crystal, symmetry, system, method, remark, result
cleavage of the In–As bond by H3PO4 in water for the InCl2(H2O)-AsH2 cluster model of InAs, -, "microsolvated by 3 extra waters, 1 mol/L etchant, metal binds the entering ligand first", ωB97M-V/SMD//B3LYP-D4, this method missed its lab check; includes the metal's uptake of water; the metal may hold too few waters, G(product complex) − G(separated reactants) at 25 °C 22.9 kJ/mol
reaction Al(N(CH3)2)I* → Al(N(CH3)2)* + I* on Al-terminated θ-CuAl2(001), -, -, r²SCAN+rVV10//rev-vdW-DF2, this method puts whole depositions too far uphill, "reaction energy relative to isolated adsorbed species, without coadsorbate interactions 0.40 eV"
"thermal ALD of Cu on Cu(111) from Cu(dmap)2, then HCHO", -, "doses: 10 Pa for 2 s then 100 Pa for 10 s, with 5 s purges, dmap: 1-dimethylamino-2-propoxide", a mean-field microkinetic model on optB88-vdW//rev-vdW-DF2 (worse than guessing on published processes), "this model missed its lab check; the precursor already loosens a ligand as it lands; the model has no sink for the precursor's carbon, so any that stays limits growth; unlimited, CVD-like growth from an endless supply of gas", net Cu GPC at 100 °C 60 atoms/nm²; net Cu GPC at 200 °C 8300 atoms/nm²; net Cu GPC at 300 °C 120000 atoms/nm²; net Cu GPC at 400 °C 120000 atoms/nm²
TiN, "Fm-3m, no. 225", "randomly placed Si atoms on Ti sites, concentration 24% on the titanium sublattice, 12.0 per 100 sites overall, frozen ions, orientationally averaged", r²SCAN + Kubo-Greenwood on PBEsol geometries, not checked against measurements, electrical resistivity in the T → 0 limit 117 μΩ cm; ratio of residual resistivity ρ0 to defect content 9.7 μΩ cm per % of sites
substitutional Cl on the Se site in freestanding 2H-MoSe2 monolayer, -, -, DFT-HSE06, such values missed their lab check, "(+/0) thermodynamic transition level above the valence band edge 1.20 eV; (+/0) thermodynamic transition level below the conduction band edge 0.78 eV; Fermi-level position of the +1/0 charge-state transition, with the vacuum level as zero -4.52 eV"
reaction of Si(NHSiH3)2F-NHSiH3 (Si3N4 cluster model) with two HF in water to break the Si–N bond, -, "extra explicit H2O: 3, etchant: 1 mol/L, preassociated, mechanism: associative", LC-ωPBE-D3(BJ)/SMD//B3LYP-D4, this method missed its lab check; ωB97M-V's Si-N barriers are far below those from measured etch rates, maximum Gibbs energy rise from the reactants or any minimum to a later transition state at 25 °C 50.7 kJ/mol; log10 of the Eyring rate constant per bond (s⁻¹) at 25 °C and 1 M preassociated etchant 3.9
gaseous ZnEtF, -, name: ethylfluorozinc, binary-encounter-Bethe (BEB) theory on Hartree-Fock orbitals with an ωB97M-V threshold, not checked against measurements, 12 eV total electron ionisation (EI) cross-section 0.175 Å²; 15 eV total electron ionisation (EI) cross-section 0.678 Å²; 20 eV total electron ionisation (EI) cross-section 2.42 Å²; 30 eV total electron ionisation (EI) cross-section 5.22 Å²; 50 eV total electron ionisation (EI) cross-section 7.87 Å²; 70 eV total electron ionisation (EI) cross-section 8.69 Å²
gas-phase ion-pair formation e⁻ + SnCl2(OMe) → SnCl(OMe)⁺ + Cl⁻ + e⁻, -, -, CCSD(T)//ωB97X-D3(BJ), not checked against measurements, reaction threshold energy from thermochemistry at 0 K 7.68 eV
P2O5-SiO2 glass with an atomic ratio Si:P of 8:1 (model composition Si32P4O74), -, "one CH4 molecule, static, min.-energy site, 1 cell, d(center–nearest atom) = 3.19 Å in pristine glass, min. contact d(H···O) = 2.63 Å", r²SCAN+rVV10, the glass is a bond-switching model, highest harmonic eigenfrequency of the guest with the glass immobilised 3140 cm⁻¹; 2nd highest harmonic frequency from the guest-only partial Hessian 3130 cm⁻¹; harmonic wavenumber ν̃ of the 3rd highest guest mode in a rigid glass matrix 3120 cm⁻¹; rigid-host harmonic frequency ω of guest mode 4 (in descending order of frequency) 3010 cm⁻¹; rigid-host harmonic frequency ω of guest mode 5 (in descending order of frequency) 1540 cm⁻¹; rigid-host harmonic frequency ω of guest mode 6 (in descending order of frequency) 1540 cm⁻¹
"initially bare wurtzite ZnO(10-10), after replacing 1.5 O per nm² by 2 F each", -, 1.34 nm² cell, r²SCAN+rVV10, from a provisional projection, "average F–Zn ICOHP of added F bonded to 3 Zn -1.19 eV; mean ICOBI per F–Zn bond, added F with 3 Zn neighbours 0.12"
an isolated pair of neutral As and Ta atoms, -, "lowest electronic state found, spin-unrestricted", scalar-relativistic r²SCAN, -, ⟨S²⟩(R = 0.8 Å) 0.00; ⟨S²⟩(R = 0.9 Å) 0.00; ⟨S²⟩(R = 1 Å) 2.01; ⟨S²⟩(R = 1.1 Å) 2.01; ⟨S²⟩(R = 1.2 Å) 2.37; ⟨S²⟩(R = 1.3 Å) 6.01
interstitial H in amorphous Ga2O3, -, "charge +1, as a hydroxyl whose O is bonded to Ga at 2.00 Å, Ga at 2.00 Å, Ga at 2.32 Å, with the next O 1.57 Å from H", DFT-r2SCAN, a learned potential made the glass; this method's wavenumbers just missed their lab check, harmonic ν(O-H) 2893 cm⁻¹; length of the O–H bond 1.006 Å; Bader charge of H 0.62 e
the reaction cyclo[CCCHCHCH]* → CHCHCCCH* on Co/Si-terminated CoSi(100) precovered with 16.2 Si per nm², -, 1.17 nm² cell, RPBE//rev-vdW-DF2, "the surface itself rearranges; the layer rearranges into a lower form than its reference; an adsorbed state may be short-lived; the barrier may be far too high, as the path may not begin at the reactant's lowest pose; the layer is metastable", reverse activation barrier from the adsorbed product 1.97 eV
"SiOCH, modeled as methylated amorphous SiO2 with 2.8 Si-CH3 and 1.4 OH per nm²", -, "reaction O-H* + RuCpEt(CO)2 → O-Ru(C5H5)(CO)2* + C2H6 (RuCpEt(CO)2 = dicarbonyl(cyclopentadienyl)(ethyl)ruthenium) at a full inhibitor layer of bis(dimethylamino)dimethylsilane (bound by SiMe2(NMe2)2 + H* → SiC4H12N* + C2H7N; 0.7 per nm²), cell footprint 1.45 nm², gas pressure set to 10 Pa", transition-state theory on optB88-vdW//r²SCAN+rVV10, not checked against measurements; an unconfirmed saddle; one patch of a glass that a learned potential made; the slab may have a lower form; with estimated vibrations, log10 of the forward rate constant from the adsorbed state (s⁻¹) at 250 °C -7.6
gas-phase reaction ZnBr2 → ZnBr + Br, -, -, a collision-limit estimate on PBE0-D3(BJ), not checked against measurements, log10 of an upper bound on the high-pressure rate constant in s⁻¹ at 200 °C -23.5; log10 of an upper bound on the high-pressure rate constant in s⁻¹ at 300 °C -16.4; log10 of an upper bound on the high-pressure rate constant in s⁻¹ at 400 °C -11.5
AlH(CH3)Br on Al/Sc-terminated Al3Sc(111), -, -, rev-vdW-DF2, "some starts fell apart, so it may be short-lived", Al-C bond length of the adsorbed species 1.96 Å; C-H bond length of the adsorbed species 1.10 Å; Al-H bond length of the adsorbed species 1.91 Å
Cr3Si-type Nb3Si, -, r2SCAN-relaxed structure, DFT-r2SCAN, the lattice has imaginary phonons at 295 K in one or more functionals, Fermi velocity averaged over the Fermi surface 3.10 ×10⁵ m/s
"SiMe3(NEt2) adsorbed on Si(100)-(2×1), with one H on each dimer atom", -, "coverage 0.85 per nm², intact", ωB97M-V//r²SCAN+rVV10, not checked against measurements, adsorbate binding energy Eb (more negative = stronger binding) -0.69 eV
gas-phase ligand exchange Cu(acac)2 + AlH(CH3)2 → CuH(acac) + Al(acac)(CH3)2, -, acac: acetylacetonate, transition-state theory with Eckart tunneling on PBE0-D3(BJ)//ωB97X-D3(BJ), "not checked against measurements; in ωB97M-V at 300 °C it's limited by collisions, so only an upper bound; overstated, as the saddle lies below the reactants", "log10 k at 100 °C (high-pressure limit, k in cm³ molecule⁻¹ s⁻¹) -9.5; log10 k at 200 °C (high-pressure limit, k in cm³ molecule⁻¹ s⁻¹) -9.4; log10 k at 300 °C (high-pressure limit, k in cm³ molecule⁻¹ s⁻¹) -9.4; log10 k at 400 °C (high-pressure limit, k in cm³ molecule⁻¹ s⁻¹) -9.4"
amorphous indium gallium zinc oxide with an atomic ratio of In:Ga:Zn = 4:2:3, -, "Zn atom (bonded to 4 O; to 5 O without the defect; 3.30 Å from the defect) at an O vacancy (charge +2; the missing O was bonded to 3 In and 1 Ga; nearest metals In at 2.0 Å, In at 2.4 Å, In at 2.7 Å, Ga at 2.9 Å and In at 3.2 Å)", DFT-r2SCAN, "not checked against measurements; a learned potential made the glass; without the cell's charged background, about 0.2 eV higher per unit of positive charge; with the core hole its sign may differ", "Zn 1s binding energy shift without final-state effects, relative to the Zn average in the defect-free film -0.21 eV; initial-state Zn 1s core-level shift (CLS) from the same atom's binding energy in the pristine structure 0.01 eV"
β-Si3N4, -, "O–C complex (O_N–C_Si), charge 0, spin 1/2, on the N site with 3 Si at a mean 1.73 Å, about Cs symmetry, nucleus: O with 2 Si at 1.64 Å, part of the defect, 2.79 Å from the atom with the most spin", PBEsol on HSE06 geometries, -, isotropic hyperfine parameter a for ¹⁷O 0.25 MHz; anisotropic ¹⁷O hyperfine coupling constant b (A∥ = a + 2b) -0.31 MHz; ¹⁷O quadrupolar coupling constant CQ -5.33 MHz; ∫(ρ↑ − ρ↓) dV over the atom's Voronoi cell 0.002 electrons
non-crystalline InGaZnO4, -, "Ga atom (with a share of the trapped electrons; neighbours O at 1.96, 2.05 and 2.11 Å; nearest metal Zn at 2.54 Å; 3.35 Å from the defect) at an O vacancy (charge 0; the missing O was bonded to 2 Ga and 1 Zn; nearest metals Ga at 1.1 Å, Zn at 2.1 Å, Ga at 2.8 Å, Ga at 3.0 Å and Ga at 3.2 Å)", DFT-r2SCAN, such values missed their lab check; a learned potential made the glass, ⁷¹Ga quadrupole coupling C_Q (eQV_zz/h) -31.0 MHz; electric-field-gradient (EFG) asymmetry η 0.53
*MoO2I2 + *Al → *MoO2I + *AlI on Mo(321), -, -, harmonic transition-state theory on r²SCAN+rVV10//rev-vdW-DF2, the same calculation in rev-vdW-DF2 missed its lab check on barriers, "log10 k_fwd (s⁻¹ per site, unit coverages) at 200 °C 7.0; log10 k_fwd (s⁻¹ per site, unit coverages) at 300 °C 7.9; log10 k_fwd (s⁻¹ per site, unit coverages) at 400 °C 8.5; log10 of the site-normalized backward rate constant in s⁻¹ at unit coverages, 300 °C 9.4"
SiF + CF3 dissociation channel of the isolated Si(CF3)F molecule, -, -, ωB97M-V//ωB97X-D3(BJ), not checked against measurements, D_0 3.13 eV